Computed values

compound  symmetry  theory  calculated VBM–CBM gap [eV]
Sr2Ti3O8  C2/m  HSE06  4.49
InSHSe  Cmc2_1, no. 36  HSE06  2.18
RhIrIn2  P4/mmm  HSE06  0.00
Ca3UNp2N6  C2/m  r²SCAN  0.00
Ru2VNbSb2  Pm, no. 6  HSE06  1.01
Cs6H5Br  C2/m, no. 12  HSE06  3.82
CrMgP2O7  C2, no. 5  HSE06  4.14
AuZr2ScN  P4/mmm, no. 123  r²SCAN  0.00
ZrCaP2  R-3m, no. 166  r²SCAN  0.00
IrNiYLa  Amm2, no. 38  r²SCAN  0.00
Li4BiInO6  C2  HSE06  3.41
YTlNa2Cl6  R-3, no. 148  HSE06  5.44
In3Ir2ZrHf2  Amm2, no. 38  r²SCAN  0.00
ordered CrSeI0.5Cl0.5  Pmm2, no. 25  HSE06  0.93
NiCuSe4  P2_1/c, no. 14  HSE06  0.00
Al2Y3Ge4  P-1, no. 2  r²SCAN  0.00